[r2SCAN+rVV10] glassy Si₀.₇₇B₀.₂₃O₀.₃₁N₁.₀₅ (remark: a learned potential made the glass): average BEC of B = 2.08 e, average BEC of N = -2.29 e, average BEC of O = -1.91 e, average BEC of Si = 3.27 e
[HSE06] glassy Hf₃₃.₃₃O₆₆.₆₇, iridium-on-hafnium substitution (Ir_Hf) (remark: this method failed its lab check; a learned potential made the glass): SD of the (+1/0) level above EV over sites = 0.15 eV, SD of the (0/-1) level above EV over sites = 0.26 eV, SD of the (-1/-2) level above EV over sites = 0.75 eV, SD of the (-2/-3) level above EV over sites = 0.38 eV, SD of the (-1/-3) level above EV over sites = 0.54 eV
[r²SCAN] glassy Hf₀.₈Sr₀.₁₁Si₀.₀₉O₁.₄₅N₀.₃ (remark: a learned potential made the glass): static dielectric constant = 17.043
[r2SCAN+rVV10] glassy Te₅₀Ge₃₁Se₁₉ (remark: a learned potential made the glass): average BEC of Ge = 2.24 e, average BEC of Se = -1.73 e, average BEC of Te = -0.70 e